Simulation summary

Calculations on LiAuS in Cmcm with DFT-LDA yield a transverse wave speed c_T in a polycrystalline solid of 1.199 km/s and an elastic-constant Debye temperature T_D of 153.0 K.
Calculations on Cd₅PbSe₆ in C2/m with PET-OMAD-S (machine-learned potential) yield a transverse wave speed c_T in a polycrystalline solid of 1.960 km/s and an elastic-constant Debye temperature T_D of 228.3 K.
Calculations on TaAu₄ in C2/m with GGA-PBEsol yield a transverse wave speed c_T in a polycrystalline solid of 1.232 km/s and an elastic-constant Debye temperature T_D of 162.4 K.
With PET-OMat-S (machine-learned potential), we obtain for MgZn₃CdTe₅ in P1 a transverse wave speed c_T in a polycrystalline solid of 1.864 km/s and an elastic-constant Debye temperature T_D of 195.8 K.
With PET-OMat-S (machine-learned potential), we obtain for CoNi₃Al₈ in Pm3̄m a transverse wave speed c_T in a polycrystalline solid of 3.105 km/s and an elastic-constant Debye temperature T_D of 418.9 K.
Calculations on KRbCl₂F₂ in Cmcm with HSE03 yield a transverse wave speed c_T in a polycrystalline solid of 1.613 km/s and an elastic-constant Debye temperature T_D of 185.9 K.
With PET-MAD-S 1.6 (machine-learned potential), we obtain for Sn₃GeRuP₄ in P1 a transverse wave speed c_T in a polycrystalline solid of 3.110 km/s and an elastic-constant Debye temperature T_D of 371.7 K.
With PET-OMAD-S (machine-learned potential), we obtain for Y₃ZrTi₂N₆ in C2/m a transverse wave speed c_T in a polycrystalline solid of 4.838 km/s and an elastic-constant Debye temperature T_D of 697.9 K.
With GGA-PBEsol, we obtain for Mg₃CdO₄ in C2/m a transverse wave speed c_T in a polycrystalline solid of 4.248 km/s and an elastic-constant Debye temperature T_D of 644.8 K.
Calculations on Ta₄NbMo in Amm2 with MACE-MPA-0 (machine-learned potential) yield a transverse wave speed c_T in a polycrystalline solid of 1.718 km/s and an elastic-constant Debye temperature T_D of 222.1 K.
Calculations on SrAlInSnO6 in R3 with MACE-MPA-0+D3(BJ) (machine-learned potential) yield a transverse wave speed c_T in a polycrystalline solid of 3.204 km/s and an elastic-constant Debye temperature T_D of 434.5 K.
Calculations on KNa₂AuS₂ in Pnnm with N12 yield a transverse wave speed c_T in a polycrystalline solid of 1.560 km/s and an elastic-constant Debye temperature T_D of 171.5 K.
Calculations on MgGa2SeSTe2 in P1 with GGA-PBEsol yield a transverse wave speed c_T in a polycrystalline solid of 1.965 km/s and an elastic-constant Debye temperature T_D of 216.3 K.
Calculations on Ba₂SrMgZn₂Se₆ in C2/m with GGA-PBEsol yield a transverse wave speed c_T in a polycrystalline solid of 2.015 km/s and an elastic-constant Debye temperature T_D of 222.3 K.
Calculations on KNaPbHgCl₆ in R3 with GGA-PBEsol yield a transverse wave speed c_T in a polycrystalline solid of 1.246 km/s and an elastic-constant Debye temperature T_D of 137.4 K.
With GGA-PBEsol, we obtain for Y₃Lu₃Al₂O₂ in Fmmm a transverse wave speed c_T in a polycrystalline solid of 2.766 km/s and an elastic-constant Debye temperature T_D of 338.7 K.
Calculations on CsKPb₂O₃ in C2 with MACE-MPA-0 (machine-learned potential) yield a transverse wave speed c_T in a polycrystalline solid of 1.328 km/s and an elastic-constant Debye temperature T_D of 148.0 K.
Calculations on AgBC₄PN₃ in R3m with GGA-PBEsol yield a transverse wave speed c_T in a polycrystalline solid of 1.477 km/s and an elastic-constant Debye temperature T_D of 184.7 K.
Calculations on AuCu2 in Immm with GGA-PBEsol yield a transverse wave speed c_T in a polycrystalline solid of 1.826 km/s and an elastic-constant Debye temperature T_D of 258.8 K.
With MACE-MPA-0 (machine-learned potential), we obtain for TaNb3Ru2 in Amm2 a transverse wave speed c_T in a polycrystalline solid of 2.370 km/s and an elastic-constant Debye temperature T_D of 312.2 K.
With MACE-MPA-0 (machine-learned potential), we obtain for ZnCd₃Hg₂Se₄Te₂ in Cm a transverse wave speed c_T in a polycrystalline solid of 1.535 km/s and an elastic-constant Debye temperature T_D of 162.8 K.
Calculations on Al₂B₃N₅ in Imm2 with GGA-PBEsol yield a transverse wave speed c_T in a polycrystalline solid of 7.537 km/s and an elastic-constant Debye temperature T_D of 1265 K.
Calculations on Mn₂InB₂ in Cmmm with GGA-PBEsol yield a transverse wave speed c_T in a polycrystalline solid of 3.262 km/s and an elastic-constant Debye temperature T_D of 501.5 K.
With PET-OMat-S (machine-learned potential), we obtain for Ba2MnCo3Sb4 in C222 a transverse wave speed c_T in a polycrystalline solid of 1.898 km/s and an elastic-constant Debye temperature T_D of 219.1 K.
With MACE-MPA-0 (machine-learned potential), we obtain for SnPbGe4S2Te4 in Cm a transverse wave speed c_T in a polycrystalline solid of 1.474 km/s and an elastic-constant Debye temperature T_D of 161.5 K.
Calculations on Eu₂Rh₄AsP₃ in Amm2 with GGA-PBEsol yield a transverse wave speed c_T in a polycrystalline solid of 2.839 km/s and an elastic-constant Debye temperature T_D of 373.5 K.
With HSE12, we obtain for Mn2PtGe in P4/mmm a transverse wave speed c_T in a polycrystalline solid of 2.149 km/s and an elastic-constant Debye temperature T_D of 285.9 K.
Calculations on BaSrPd₄Sn₄ in P1̄ with PET-OMAD-S (machine-learned potential) yield a transverse wave speed c_T in a polycrystalline solid of 1.351 km/s and an elastic-constant Debye temperature T_D of 157.9 K.
With GGA-PBEsol, we obtain for KNaTl₂O₂ in Cm a transverse wave speed c_T in a polycrystalline solid of 1.391 km/s and an elastic-constant Debye temperature T_D of 165.7 K.
With GGA-PBEsol, we obtain for Zn3SSeTe in Imm2 a transverse wave speed c_T in a polycrystalline solid of 2.318 km/s and an elastic-constant Debye temperature T_D of 271.3 K.
Calculations on InGa2Al3P6 in P-4m2 with GGA-PBEsol yield a transverse wave speed c_T in a polycrystalline solid of 3.621 km/s and an elastic-constant Debye temperature T_D of 434.2 K.
Calculations on V₆Pd₂CuAu in Amm2 with SevenNet-0 (machine-learned potential) yield a transverse wave speed c_T in a polycrystalline solid of 2.303 km/s and an elastic-constant Debye temperature T_D of 322.4 K.